| Compound | Space group | Method | Photon energy hν at the 1 per micron onset of direct absorption [eV] | Calculated energy difference ΔE (absorption onset minus band gap) [eV] | Photon energy hν at the 10 per micron onset of direct absorption [eV] | Absorption coefficient at 589 nm from direct transitions [per μm] | Limiting efficiency of a 0.5-micrometre-thick solar cell based on the direct absorption spectrum [%] |
|---|---|---|---|---|---|---|---|
| TlCu5V3O13 | P-1 | r2SCAN shifted to the HSE06 gap | 3.09 | 0.08 | 3.29 | 0.00 | 3.7 |